DFT results

Q: What does GGA-PBE give for V2FeB7 (space group R-3m)?
A: The density is 5.06 g/cc, the E_hull (compound itself excluded from the hull) is 34 meV/atom, the energy of cohesion is 6.45 eV atom⁻¹ and the density of states at the Fermi level is 0.32 per eV per atom.

Q: What does r²SCAN give for HfF4 (space group I4/mmm)?
A: The density is 6.46 g/cc.
Experimentally, HfF4 (monoclinic, C2/c) has a density of 7.1 g/cm³ (298 K).

Q: What does r²SCAN give for SrEuGa4H4 (space group P-3m1)?
A: The density is 5.71 g/cc, the E_hull (compound itself excluded from the hull) is 2 meV/atom, the energy of cohesion is 2.99 eV atom⁻¹ and the density of states at the Fermi level is 0.07 per eV per atom.

Q: What does r²SCAN give for CaCu3Ni4O12 (space group Im-3)?
A: The density is 6.04 g/cc, the energy of cohesion is 4.47 eV atom⁻¹ and the density of states at the Fermi level is 0.144 per eV per atom.